Simulation summary

CaB₄O₆F₂ in P-1, triclinic
functional: r²SCAN
root mean square displacement (RMSD) of Ca along the crystallographic a axis at 298 K: 0.096 Å
b-axis RMS displacement of Ca at 298 K: 0.091 Å
rms vibrational amplitude of calcium in the c direction at 298 K: 0.106 Å
root mean square displacement (RMSD) of B along the crystallographic a axis at 298 K: 0.078 Å
b-axis RMS displacement of B at 298 K: 0.073 Å
rms vibrational amplitude of boron in the c direction at 298 K: 0.128 Å

NaTbS₂ in R-3m, rhombohedral, electron carriers
functional: r2SCAN+SOC
absolute Seebeck coefficient S(T = 300 K) at doping level N = 1e+18 cm⁻³: -533 μV/K
absolute Seebeck coefficient S(T = 300 K) at doping level N = 1e+19 cm⁻³: -336 μV/K
absolute Seebeck coefficient S(T = 300 K) at doping level N = 1e+20 cm⁻³: -154 μV/K
absolute Seebeck coefficient S(T = 300 K) at doping level N = 1e+21 cm⁻³: -42 μV/K